rutile germania, diffusion of the F<sub>O</sub>-Vac<sub>O</sub> complex, path: the lowest for long-range travel along one line, charge +3 by r²SCAN (remark: the pair may not be bound; not checked against measurements) => migration barrier 1.73 eV
ZrN (zirconium nitride) in #225, Pt interstitial migration by PBEsol on r2SCAN geometries (remark: not checked against measurements) => 3D migration barrier 1.74 eV, transition-state solution energy of Pt, highest saddle, vs. elemental bulk Pt 10.27 eV, relative energy of the true interstitial configuration, referenced to the most stable configuration with the atom on a host site 1.24 eV, diffusion barrier between interstitial sites, excluding paths that rest on a host atom's site 0.50 eV
diffusion of the Ni vacancy along the Σ3 (111)[1-10] symmetric tilt grain boundary in CsCl-type NiAl by r²SCAN (remark: not checked against measurements) => E<sub>m</sub> along [1-10] 2.25 eV, E<sub>m</sub> along [11-2] 2.25 eV, lowest activation energy for migration along the boundary minus that in the bulk -0.54 eV, migration barrier in the easiest direction minus the bulk's, plus the segregation energy -0.74 eV
diffusion of the Al interstitial or interstitialcy along the Σ19 (331)[1-10] symmetric tilt grain boundary in diamond-cubic Si, charge +1 by DD-PBE0 (remark: not checked against measurements; no finite-size charge correction) => E<sub>m</sub> along [1-10] 0.68 eV, E<sub>m</sub> along [11-6] 1.85 eV
CaSi<sub>2</sub> (calcium disilicide) in #166, Si vacancy defect by PBEsol (remark: the same calculation in r2SCAN missed its lab check on diffusion in compounds; a lower path may exist) => migration energy along the c axis 4.33 eV, activation enthalpy for diffusion parallel to c, ΔH<sub>f</sub> + ΔH<sub>m</sub>, at stoichiometry and 300 °C 5.41 eV
Ti adatom on Al/Ti-terminated Cmmm Al2Ti(010), most stable ideal termination, axes chosen so that a < b by RPBE (remark: the same calculation in r2SCAN missed its lab check on pure metals' adatoms; its lowest form is Ti on Al's site plus Al adatom; uses lower magnetic states in which it wasn't relaxed) => migration barrier parallel to [100] 0.71 eV, ΔE<sub>f</sub> + ΔE<sub>m</sub> for diffusive transport along [100], stoichiometric crystal at 300 °C 2.93 eV, ΔE<sub>mig</sub> (∥ [100], relative to lowest metastable state on path) 0.71 eV, E<sub>m⊥</sub>, migration barrier perpendicular to the [100] direction 0.71 eV, Q<sub>⊥</sub> (E<sub>f</sub> + E<sub>m</sub>) for diffusion perpendicular to [100], stoichiometric crystal at 300 °C 2.93 eV, migration energy barrier E<sub>m</sub> across [100] with respect to the path's lowest metastable configuration 0.71 eV
beta-silicon carbide, Li interstitial migration, path: the lowest for long-range travel, charge +1 by r²SCAN (remark: not checked against measurements) => migration barrier 2.02 eV, migration volume ΔV<sub>m</sub> = ∂E<sub>m</sub>/∂P 1.6 Å³, slope of migration energy vs. tensile biaxial strain in the (001) plane -31 meV/%, minimum strain derivative of the migration barrier over orientations, uniaxial stress along [110] (tensile strain positive) -46 meV/%, maximum strain derivative of the migration barrier over orientations, uniaxial stress along [110] (tensile strain positive) 14 meV/%
diffusion of the interstitial C in bulk CsCl-type RhAl by r²SCAN (remark: not checked against measurements) => migration energy 0.56 eV
ScAl in #221, Al self-interstitial by RPBE (remark: the same calculation in r2SCAN missed its lab check on diffusion in compounds) => migration barrier 0.91 eV, diffusion activation energy Q, E<sub>f</sub> + E<sub>m</sub>, stoichiometric composition at 300 °C 3.84 eV, activation energy for migration, measured from the lowest-lying metastable configuration on the path 0.85 eV
Al<sub>2</sub>Ca in #227, Ca_Al–V_Al defect complex by RPBE (remark: the same calculation in r2SCAN missed its lab check on diffusion in compounds) => migration barrier 0.98 eV, diffusion activation energy Q, E<sub>f</sub> + E<sub>m</sub>, stoichiometric composition at 300 °C 3.58 eV
zinc blende Si<sub>0.5</sub>Ge<sub>0.5</sub>, Ga interstitial migration, an ordered alloy, path: the lowest for long-range travel, charge +1 by HSE06 (remark: not checked against measurements) => migration barrier 1.45 eV, migration volume ΔV<sub>m</sub> = ∂E<sub>m</sub>/∂P 3.4 Å³, slope of migration energy vs. tensile biaxial strain in the (001) plane -23 meV/%, minimum strain derivative of the migration barrier over orientations, uniaxial stress along [110] (tensile strain positive) -63 meV/%, maximum strain derivative of the migration barrier over orientations, uniaxial stress along [110] (tensile strain positive) 40 meV/%
NiSi (nickel monosilicide) in #62, Al interstitial migration, c > a > b by r²SCAN (remark: not checked against measurements) => E<sub>m</sub> along [010] 1.55 eV, E<sub>m</sub> in the (100) plane 1.81 eV, 3D migration barrier 1.93 eV, transition-state solution energy of Al, highest saddle, vs. elemental bulk Al 3.76 eV, relative energy of the true interstitial configuration, referenced to the most stable configuration with the atom on a host site 0.75 eV, diffusion barrier between interstitial sites, excluding paths that rest on a host atom's site 1.06 eV
diffusion of the Ni vacancy along the coincidence interface of NiAl(110) with Ru(0001), near-coincidence match 8:15, rotated through 30°, Ru layer strained in plane by -0.2% and -2.2% by r²SCAN (remark: this method missed its lab check; an idealized interface; may depend on the cell's width) => E<sub>m</sub> along [1-10] 1.78 eV, lowest activation energy for migration along the boundary minus that in the bulk -1.01 eV, migration barrier in the easiest direction minus the bulk's, plus the segregation energy -1.44 eV
diffusion of the Al vacancy in bulk θ-CuAl2 by rev-vdW-DF2 (remark: the same calculation in r2SCAN missed its lab check) => migration energy 0.46 eV
Si-site vacancy at the Y-terminated surface of the CrB-type YSi(010) slab, most stable termination, unreconstructed by RPBE (remark: the same calculation in r2SCAN missed its lab check on pure metals' adatoms; uses lower magnetic states in which it wasn't relaxed; this ideal face wouldn't be stable in equilibrium) => migration barrier parallel to [001] 2.50 eV, ΔE<sub>f</sub> + ΔE<sub>m</sub> for diffusive transport along [001], stoichiometric crystal at 300 °C 4.07 eV, E<sub>m⊥</sub>, migration barrier perpendicular to the [001] direction 2.86 eV, Q<sub>⊥</sub> (E<sub>f</sub> + E<sub>m</sub>) for diffusion perpendicular to [001], stoichiometric crystal at 300 °C 4.44 eV
Rh2Si in Pnma, Si on Rh's site paired with one Rh vacancy by RPBE (remark: the same calculation in r2SCAN missed its lab check on diffusion in compounds) => migration energy along the c axis 1.10 eV, activation enthalpy for diffusion parallel to c, ΔH<sub>f</sub> + ΔH<sub>m</sub>, at stoichiometry and 300 °C 4.69 eV, migration barrier along the c axis relative to the lowest metastable state on the path 1.05 eV